## As on Ga's site near the interface of Al2O3 on cation-terminated In0.5Ga0.5As(001), 3.1 Å into the In0.5Ga0.5As from interface 1, the upper cation-terminated (001) face of In0.5Ga0.5As against Al2O3, at a site bonded to 4 As
TASK results
remark: one site in one model; shallow levels aren't counted; the defect moves or rebonds away from this site
stable charge state q at EF = EV (In0.5Ga0.5As): 2 e
q (EF at In0.5Ga0.5As CBM): 0.00 e